crystal; symmetry; method; magnetic moment [μB/atom]
trigonal Ca3PbSnAs2Se2; P-3m1; r2SCAN+rVV10; 0.00